Simulation summary

According to r2SCAN, Au8Zn3Al2 [Cmmm] has an interband ε2 (3 eV) of 6.6 and an interband ε2 (5 eV) of 4.3.

According to r2SCAN, rhombohedral Fe₆V₇ [R3̄m] has a nearest neighbours (V–V) of 2.29 Å, a nearest neighbours (Fe–Fe) of 2.30 Å and a nearest neighbours (V–Fe) of 2.40 Å.

According to r2SCAN, hexagonal BeHfSi [P6₃/mmc] has an interband ε2 (0.5 eV) of 63, an interband ε2 (0.75 eV) of 43, an interband ε2 (1 eV) of 32, an interband ε2 (1.25 eV) of 26, an interband ε2 (1.5 eV) of 23 and an interband ε2 (2 eV) of 20.

At the r²SCAN+rVV10 level, monoclinic C₁₀H₁₀Cl₂CoN₂O₂ [C2/c] shows an electrons per atom (filled shells, N 2p) of 3.1, a band centre from the valence band top (filled shells, N 2p) of -7.20 eV, an electrons per atom (filled shells, H 1s) of 0.6, a band centre from the valence band top (filled shells, H 1s) of -7.16 eV, an electrons per atom (filled shells, Co 3d) of 7.3 and a band centre from the valence band top (filled shells, Co 3d) of -2.03 eV.

According to r2SCAN, hexagonal holmium trihydride has a formation energy of -0.73 eV per atom.

At the r2SCAN level, tetragonal Ge₂Sc₃ [P4/mbm] shows a permittivity at 633 nm (ε1) of 6.3 and a permittivity at 633 nm (ε2) of 19.

At the r²SCAN+U+rVV10 level, monoclinic BiCl₈Mn₂Na [P2/m] shows a magnetic moment of 0.00 μB per atom.

According to r²SCAN+rVV10, monoclinic BiCmBr₆ [C2] has a calculated least direct gap of 3.46 eV.

At the r2SCAN level, tetragonal AlSc₂Y [P4/mmm] shows an interband ε2 (0.5 eV) of 51, an interband ε2 (0.75 eV) of 38, an interband ε2 (1 eV) of 32, an interband ε2 (1.25 eV) of 38, an interband ε2 (1.5 eV) of 33 and an interband ε2 (2 eV) of 14.

According to r2SCAN, Mg5Pd4Pt [P4/mmm] has an interband ε2 (3 eV) of 7.2 and an interband ε2 (5 eV) of 4.2.

At the r²SCAN+U level, rhombohedral Br₁₂PPu₇ [R3̄] shows a states at the Fermi level per eV per atom of its element (Pu 6d) of 0.30, a states at the Fermi level per eV per atom of its element (Pu 5f) of 1.92, a states at the Fermi level per eV per atom of its element (P 3p) of 0.028 and a states at the Fermi level per eV per atom of its element (Br 4p) of 0.023.

According to r2SCAN, Ti2Cu3 [P4/nmm] has a mean Bader charge (Ti) of 1.09 e and a mean Bader charge (Cu) of -0.69 e.